First-principles data

crystal, case, method, remark, result
a-SiO₂ with a surface OH coverage of 4.1 per nm², "reaction [C2F3O2]* + Ru(tmm)(CO)3 → [C2F3O2]Ru(tmm)(CO)2* + CO (Ru(tmm)(CO)3 = tricarbonyl(trimethylenemethane)ruthenium) at a full inhibitor layer of CF3COOH (bound by CF3COOH + OH* → C2O2F3* + H2O; 3.4 per nm²), less one molecule per cell,, 1.45 nm² surface unit cell, gas-phase pressure of 10 Pa", transition-state theory on r²SCAN+rVV10, not checked against measurements; an unconfirmed saddle; one patch of a glass that a learned potential made; the slab has a lower form; with estimated vibrations, Arrhenius activation energy of the reaction from the adsorbed state (250 °C) 1.79 eV; log10 of the prefactor of the reaction from the adsorbed state in s⁻¹ (250 °C) 11.9; log10 of the rate constant of the reaction from the adsorbed state in s⁻¹ (250 °C) -5.3; log10 of the reverse rate constant in s⁻¹ (250 °C) 11.5; log10 of the reaction probability per collision (250 °C) -17.7
"amorphous Si₃N₄ film surface with NH₂ and NH site densities of 4.3 and 4.3 nm⁻², respectively", "reaction [C2H4S2]H* + MoO2Cl2 → [C2H4S2]MoO2Cl* + HCl at a full inhibitor layer of 1,2-ethanedithiol (bound by ethanedithiol + NH2* → C2H5S2* + NH3; 3.4 per nm²), 1.16 nm² surface unit cell, gas-phase pressure of 10 Pa", transition-state theory on ωB97M-V//r²SCAN+rVV10, not checked against measurements; its edge-sharing tetrahedra may be unusually reactive; one patch of a glass that a learned potential made; the reference layer relaxed to a lower form; the slab has a lower form; with estimated vibrations, Arrhenius activation energy of the reaction from the adsorbed state (400 °C) 1.09 eV; log10 of the rate constant of the reaction from the adsorbed state in s⁻¹ (400 °C) 5.0; log10 of the reverse rate constant in s⁻¹ (400 °C) 7.5; log10 of the reaction probability per collision (400 °C) -7.7
a-Al₂O₃ with a surface OH coverage of 7.2 per nm², "reaction O-H* + MoCl5 → O-MoCl4* + HCl at a full inhibitor layer of trichloro(propyl)silane (bound by Si(nPr)Cl3 + H* → SiC3H7Cl2* + HCl; 2.7 per nm²), less one molecule per cell,, 1.11 nm² surface unit cell, gas-phase pressure of 10 Pa", transition-state theory on r²SCAN+rVV10, not checked against measurements; one patch of a glass that a learned potential made; the slab has a lower form; with estimated vibrations, Arrhenius activation energy of the reaction from the adsorbed state (400 °C) 1.09 eV; log10 of the prefactor of the reaction from the adsorbed state in s⁻¹ (400 °C) 13.2; log10 of the rate constant of the reaction from the adsorbed state in s⁻¹ (400 °C) 5.0; log10 of the reverse rate constant in s⁻¹ (400 °C) 9.2; log10 of the reaction probability per collision (400 °C) -3.1